According to PET-OMAD-S (machine-learned potential), WAgGa2 (P4/mmm) has a formation energy per atom of 0.16 eV per atom.

According to SevenNet-l3i5 (machine-learned potential), tetragonal Mn4Al4Si3Ge (I4mm) has a formation energy per atom of -0.32 eV per atom.

At the HSE06 level, Hf2ZnAl3 (R-3m) shows a formation energy per atom of -0.47 eV per atom.

At the PBEsol level, tetragonal Cd4S2TeSe (I-4m2) shows a formation energy per atom of -0.42 eV per atom.

At the OFR2 level, orthorhombic AlInGa2As3Sb (Amm2) shows a formation energy per atom of -0.29 eV per atom.

At the SCAN+rVV10 level, rhombohedral Ba2SrRuO6 (R-3) (remark: not the ground state; doubtful: it includes the strain energy of another functional's geometry) shows a formation energy per atom of -2.47 eV per atom.

According to PET-OMat-S (machine-learned potential), tetragonal Al4PBiSb2 (P-4m2) has a formation energy per atom of -0.15 eV per atom.

According to MACE-MPA-0 (machine-learned potential), CaSn2Sb (P4/mmm) has a formation energy per atom of -0.41 eV per atom.

At the PBEsol level, Ga4In (C2/m) shows a formation energy per atom of 0.04 eV per atom.

According to PBEsol, In2AlGaSe4 (C2) has a formation energy per atom of -0.56 eV per atom.

At the SevenNet-l3i5 (machine-learned potential) level, orthorhombic Y5SbP4 (Immm) shows a formation energy per atom of -1.51 eV per atom.

At the rev-vdW-DF2 level, monoclinic BaSrSn2Se4 (P2/m) shows a formation energy per atom of -1.26 eV per atom.

According to LDA, tetragonal SnSi4C5 (I-4) (remark: doubtful: it includes the strain energy of another functional's geometry) has a formation energy per atom of -0.02 eV per atom.

At the rev-vdW-DF2 level, orthorhombic Ag2ZnSiS2Te2 (Fmm2) shows a formation energy per atom of -0.28 eV per atom.

According to PET-OMAD-S (machine-learned potential), cubic Sc6BCSn2 (Fm-3m) has a formation energy per atom of -0.76 eV per atom.

At the HSE06 level, orthorhombic MgCd2ZnO4 (Imma) shows a formation energy per atom of -1.52 eV per atom.